{"formula": "Au₃SZr₅", "sg": "P6₃/mcm", "xc": "r2SCAN meta-GGA", "net magnetic moment μ [Bohr magnetons per atom]": 0.08}
{"formula": "Co₂Hf₃", "sg": "Immm", "xc": "r2SCAN meta-GGA", "per-atom electron population of the occupied Hf(5d) states": 3.1, "Hf 5d-band center vs. EF (occupied states) [eV]": -2.22, "per-atom electron population of the occupied Co(3d) states": 7.9, "Co 3d-band center vs. EF (occupied states) [eV]": -2.00}
{"formula": "ZrNbNiSi2", "sg": "C2/m", "xc": "r2SCAN meta-GGA", "formation energy per atom [eV/atom]": -0.84}
{"formula": "C₁₆H₁₆ClN₃O₄", "sg": "P1̄", "xc": "r2SCAN+rVV10", "electron DOS mass mde [m_e]": 11, "Nc at room temperature [per cm³]": 9.4e+20, "energy of the next conduction band above the lowest one [eV]": 0.08, "effective mass of a hole (m*h) [m_e]": 32, "hole DOS mass mdh [m_e]": 12, "effective density of states for holes at room temperature [per cm³]": 1.1e+21}
{"formula": "Bi₂HfNi₄Sb₂Zr₂", "sg": "I4̄2m", "xc": "r2SCAN meta-GGA", "per-atom electron population of the occupied Bi(6s) states": 1.6, "bismuth 6s band centre (filled states only, valence band top at zero) [eV]": -11.26, "per-atom electron population of the occupied Bi(6p) states": 3.7, "bismuth 6p band centre (filled states only, valence band top at zero) [eV]": -2.87, "per-atom electron population of the occupied Sb(5s) states": 1.5, "antimony 5s band centre (filled states only, valence band top at zero) [eV]": -10.04}
{"formula": "CoGeTcTi", "sg": "F4̄3m", "xc": "r2SCAN meta-GGA", "per-atom electron population of the occupied Ge(4s) states": 1.3, "germanium 4s band centre (filled states only, valence band top at zero) [eV]": -10.36, "per-atom electron population of the occupied Ge(4p) states": 3.0, "germanium 4p band centre (filled states only, valence band top at zero) [eV]": -4.78}
{"formula": "CaZn₃", "sg": "R3̄m", "xc": "r2SCAN meta-GGA", "cell volume per atom [Å^3/atom]": 18.3}
{"formula": "Ba₂MnSe₅Zr", "sg": "Cmc2₁", "xc": "HSE06 hybrid DFT", "calculated direct gap Eg^dir [eV]": 1.39}
{"formula": "Cs2TaI5Cl", "sg": "I4mm", "xc": "r2SCAN+rVV10", "mean atomic spin moment of tantalum including its induced spin density [μ_B]": 1}
{"formula": "YAuGeTe3", "sg": "P21/m", "xc": "r2SCAN+rVV10", "calculated direct gap Eg,dir with spin-orbit coupling included [eV]": 0.56}
{"formula": "Li2PbCdF8", "sg": "Cmmm", "xc": "r2SCAN+SOC", "valence-band spin splitting Δv [meV]": 0.00, "VB spin-splitting coefficient α [eV Å]": 0.00, "spin-orbit-induced spin splitting in the conduction band [meV]": 0.00, "coefficient α of the linear-in-k spin splitting in the conduction band [eV Å]": 0.00}
{"formula": "EuO₄Ta", "sg": "P2/c", "xc": "r2SCAN meta-GGA", "distance to the convex hull [meV/atom]": 0.0, "atomization energy per atom [eV/atom]": 6.84, "density [g/cm³]": 8.65, "energy of formation including the spin-orbit interaction [eV/atom]": -3.241}
{"formula": "AlBiSe₃", "sg": "Ama2", "xc": "r2SCAN+rVV10", "first-neighbor distance r(Al–Se) [Å]": 2.35, "first-neighbor distance r(Bi–Se) [Å]": 2.82}
{"formula": "Ge₂NiSc₃", "sg": "Pnma", "xc": "r2SCAN meta-GGA", "cell volume per atom [Å^3/atom]": 18.6}
{"formula": "K2AgSnCl8", "sg": "P-1", "xc": "r2SCAN+rVV10", "electron effective mass m* [m_e]": 28.00}
{"formula": "AuKS", "sg": "Cmcm", "xc": "r2SCAN+rVV10", "shear elastic modulus [GPa]": 10.5, "Young's modulus E [GPa]": 27.2, "Poisson's ratio": 0.30, "density [g/cm³]": 5.65, "incompressibility K [GPa]": 21.1, "universal anisotropy index A^U": 2.3}
{"formula": "Ce₃Cs₄Te₈Th", "sg": "R3̄m", "xc": "r2SCAN+rVV10", "first-neighbor distance r(Th–Te) [Å]": 3.17, "first-neighbor distance r(Ce–Te) [Å]": 3.22, "first-neighbor distance r(Cs–Te) [Å]": 3.78}
{"formula": "Br₆Cs₂Se", "sg": "Fm3̄m", "xc": "r2SCAN+rVV10", "mean Bader atomic volume of cesium [Å³]": 36.4, "mean Bader atomic volume of selenium [Å³]": 15.8, "mean Bader atomic volume of bromine [Å³]": 35.9}
{"formula": "RuSe2Br6", "sg": "C2/m", "xc": "r2SCAN+rVV10", "distance to the convex hull [meV/atom]": 47, "atomization energy per atom [eV/atom]": 2.56, "density [g/cm³]": 4.80}
{"formula": "Cu₂Na₂S₄U", "sg": "C2/m", "xc": "r2SCAN meta-GGA", "first-neighbor distance r(Cu–S) [Å]": 2.31, "first-neighbor distance r(U–S) [Å]": 2.70, "first-neighbor distance r(Na–S) [Å]": 2.91}
{"formula": "C₁₅H₁₃NO₂", "sg": "P1̄", "xc": "r2SCAN+rVV10", "electron DOS mass mde [m_e]": 6.1, "Nc at room temperature [per cm³]": 3.8e+20, "energy of the next conduction band above the lowest one [eV]": 0.19, "effective mass of a hole (m*h) [m_e]": 5.0, "hole DOS mass mdh [m_e]": 5.1, "effective density of states for holes at room temperature [per cm³]": 2.9e+20}
{"formula": "CsScSe₅U", "sg": "Cmcm", "xc": "r2SCAN+rVV10", "mean Bader atomic volume of cesium [Å³]": 35.7, "mean Bader atomic volume of scandium [Å³]": 10.8, "mean Bader atomic volume of uranium [Å³]": 19.7, "mean Bader atomic volume of selenium [Å³]": 32.7}
{"formula": "AsFeP", "sg": "Pmn2₁", "xc": "r2SCAN shifted to the HSE06 gap", "refractive index along the a axis at 589 nm": 4.49, "b-axis refractive index at 589 nm": 5.35, "real part of the refractive index for E ∥ c at 589 nm": 4.78}
{"formula": "As₂InLiRb₂", "sg": "Ibam", "xc": "r2SCAN+SOC", "valence-band spin splitting Δv [meV]": 0.00, "VB spin-splitting coefficient α [eV Å]": 0.00, "spin-orbit-induced spin splitting in the conduction band [meV]": 0.00, "coefficient α of the linear-in-k spin splitting in the conduction band [eV Å]": 0.00}
{"formula": "In₈Sn", "sg": "I4/mmm", "case": "119Sn Mössbauer effect", "xc": "r2SCAN meta-GGA", "δ(Sn) relative to CaSnO₃ or SnO₂ [mm/s]": 2.79, "Sn quadrupole splitting [mm/s]": -0.51, "principal EFG component Vzz at the Sn site [×10²¹ V/m²]": 6.10, "Sn quadrupolar asymmetry parameter ηQ": 0.00}
{"formula": "Li5USe5", "sg": "C2/m", "xc": "r2SCAN meta-GGA", "electron effective mass m* [m_e]": 4.50}
{"formula": "Co3O5F", "sg": "Pmn21", "xc": "r2SCAN+U", "cell volume per atom [Å^3/atom]": 8.8}
{"formula": "F₆FeGeNa₂", "sg": "P1", "xc": "r2SCAN+U", "cell volume per atom [Å^3/atom]": 13.5}
{"formula": "Sc6Cu2Sn", "sg": "Immm", "xc": "r2SCAN meta-GGA", "Curie–Weiss temperature [K]": 7.0}
{"formula": "Cl₈Pb₂Pu", "sg": "C2/m", "xc": "r2SCAN+rVV10", "mean Bader atomic volume of lead [Å³]": 23.5, "mean Bader atomic volume of plutonium [Å³]": 18.1, "mean Bader atomic volume of chlorine [Å³]": 31.4}
{"formula": "NaLi3MnH6", "sg": "R-3m", "xc": "r2SCAN meta-GGA", "cell volume per atom [Å^3/atom]": 9.8}
{"formula": "AuGa₃La", "sg": "I4̄m2", "xc": "r2SCAN meta-GGA", "unscreened free-electron (Drude) plasma energy [eV]": 4.57, "smallest eigenvalue of the unscreened plasma frequency tensor [eV]": 3.83, "lowest bulk plasmon energy [eV]": 13.47, "solar-weighted absorptance of an optically thick sample [%]": 40, "visible light transmittance of a 10 nm film [%]": 16, "bandwidth of hyperbolic dispersion [eV]": 0.00}